Calculated properties

* Hf3Ta4C7 (space group P1), neutral C vacancy (site 5 of 7), 42-atom cell: PBEsol (remark: doubtful: it relaxed to a cell whose proportions differ from the given one's by over 8%) density of states within about 0.4 eV of the Fermi level 0.268 states/eV per atom